Simulation summary

* Cu2MoBr6 in R-3: r2SCAN+D4 cell volume per atom 26.0 Å³ per atom
* ZrGeO4 in I41/a: the RPA on the bulk modulus (on r2SCAN's orbitals) RPA bulk modulus 236 GPa [experimental value: bulk modulus = 238 GPa]
* MnCo in Pm-3m, (1 1 0)-oriented surface, slab: large: learned potential, on a structure that it relaxed and DFT didn't sulfur adsorption energy predicted by a machine-learning interatomic potential on a structure optimised by the potential rather than by DFT -2.55 eV
* Nb2CuSi2 in Immm, (1 2 1)-oriented surface: RPBE adsorption energy of intact H2O (RPBE) -0.61 eV
* Mn(NO3)2 in Pa-3: HSE06 calculated bandgap 4.30 eV
* Ag4Sn in I4/m: r2SCAN formation energy 0.03 eV per atom
* La3AlSn3 in C2/m: r2SCAN cell volume per atom 29.6 Å³ per atom
* Ga4SiO8 in C2/m: r2SCAN magnetization M 0.00 μB/atom
* Na2Hf3Te6 in C2/m, (0 0 1)-oriented surface: r2SCAN+rVV10 electron work function 1.64 eV
* Sn3S4 in C2/m: QSGW with the vertex Eg (QSGW with vertex corrections) 0.87 eV, smallest direct gap in vertex-corrected quasiparticle self-consistent GW 0.87 eV
* CuZn7Ni8O16 in C2/m: r2SCAN+U bulk elastic modulus 199 GPa
* GdCoSn2 in Cmcm: r2SCAN calculated bandgap 0.00 eV
* MgGeTeO6 in P4_2nm: r2SCAN formation energy -1.80 eV per atom
* TaGa3 in I4/mmm, (112) surface: LDA electron work function 4.65 eV
* Rh7B3 in P6_3mc, Cl interstitial: r2SCAN (remark: with the framework broken) binding energy of a single interstitial Cl atom -3.38 eV
* BaAgZn in P6_3/mmc, (10-13)-oriented surface: r2SCAN surface energy 0.57 J/m2
* ZrMo2O8 (zirconium(IV) molybdate) in P-3m1: r2SCAN+rVV10 formation energy -2.53 eV per atom
* rock-salt tantalum monocarbide, single phosphorus impurity atom: r2SCAN ΔH_sol(P on C site) 1.69 eV, enthalpy of solution of P substituting for C at the solubility limit 2.72 eV, change in supercell volume on replacing one carbon atom with phosphorus 10.1 Å³
* Sc5Pt4Ge6 in Immm, (0 1 1)-oriented surface: r2SCAN (remark: on the ScGe side of (011), C next to Sc, H to Ge and Sc) CH4 dissociation barrier relative to the adsorbed molecule at the r2SCAN level 1.08 eV, Ea(CH4(g) dissociative adsorption, r2SCAN) 0.878 eV, energy of dissociatively adsorbed CH4 with adjacent fragments, using the r²SCAN functional 0.29 eV, r²SCAN transition state energy for dissociative chemisorption of CH4 0.88 eV
* Ta2CBi in P63/mmc: r2SCAN formation energy -0.14 eV per atom
* ZrCuGe in Pnma: PBEsol mass density 7.99 g/cm³, energy relative to competing phases -40 meV/atom, electronic DOS g(EF) 0.43 per eV per atom
* MgPt5Ge in P4/mmm: r2SCAN with the RPA's correction average vacancy-set energy with RPA correction 1.67 eV
* Sb2Te2S in R-3m: r2SCAN+D4 energy cost of exfoliation per unit area (ΔE_exf) 16.0 meV Å⁻²
* Hf6ON2 in P-31m: r2SCAN elastic shear modulus 110 GPa, E-modulus 277 GPa